Simulation summary

[r2SCAN+rVV10] α-cristobalite SiO2(101) with 4.9 single silanols per nm², etch step (*O)3HfF + HCl(g) → (*O)2HfClF···*OH (HCl adding across the Hf-O back bond; Hf in place of the reacting Si atom), 1.63 nm² cell (remark: this method missed its lab check on barriers): transition-state energy (relative to the separated reactants) = -0.28 eV, reverse barrier = 0.48 eV
[HSE06-D3(BJ)//r2SCAN+rVV10] non-crystalline Si₃N₄ with 4.3 surface NH₂ and 4.3 surface NH per square nanometer, reaction N-H* + MoO2Cl2 → N-MoO2Cl* + HCl at a full inhibitor layer of benzotriazole (bound by benzotriazole + NH2* → C6H4N3* + NH3; 3.4 per nm²), 1.16 nm² cell (remark: not checked against measurements; a higher saddle may lie on the way; an unconfirmed saddle; its edge-sharing tetrahedra may be unusually reactive; one patch of a glass that a learned potential made; the slab has a lower form): transition-state energy (relative to the separated reactants) = 0.87 eV, activation barrier (from the adsorbed state) = 1.83 eV
[optB88-vdW//r2SCAN+rVV10] bare Ru(0001) surface, reaction [C6H17N2Si]* + Hf(NEtMe)4 → NEtMe* + [C6H17N2Si]Hf(NEtMe)3* (Hf(NEtMe)4 = tetrakis(ethylmethylamido)hafnium) at a full inhibitor layer of bis(dimethylamino)dimethylsilane (bound by SiMe2(NMe2)2 → SiC6H17N2* + ½ H2; 1.9 per nm²), less one molecule per cell,, 1.57 nm² cell (remark: not checked against measurements; from a constrained structure, not a true saddle): transition-state energy (relative to the separated reactants) = 1.31 eV, activation barrier (from the adsorbed state) = 2.89 eV